DFT results

Formula, System, Theory, Remark, Hf 4f7/2 relative binding energy (substrate line set to zero) [eV]
a-HfO2 functionalized with OH at 6.7 groups/nm², "surface Hf atom (bonded to 6 O, and to F of the adsorbate; 3.1 Å below the adsorbate-free surface's top heavy atom) beside reacted XeF2 (split into Xe (with no bond to the surface) and 2 × F (on Hf)), coverage 0.84 × 10¹⁴ cm⁻²", HSE06 ΔSCF on r2SCAN+rVV10 geometries, "its lab check passed, but had no case like this; one small patch, and a learned potential made the glass; other products may be lower; less sure for a transition metal in a compound", 0.20